First-principles data

1. W on Hf's site near the interface of monoclinic HfO2(001) on amorphous SiO2, distance from interface 2 into m-HfO₂: 1.1 Å, site bonded to 7 oxygen atoms: HSE06 (remark: one site in one model; this method missed its lab check) isotropic hyperfine coupling constant A_iso of the 183W nucleus with the most spin density, charge state 0 -151.7 MHz